DFT results

Within RPBE, Cl diffusion in bulk bcc W (remark: the same calculation in r2SCAN missed its lab check) is found to have an energy barrier for migration of the pair formed by Cl on a W site and a W vacancy of 2.60 eV and a migration barrier of the Cl interstitial or interstitialcy of 0.09 eV.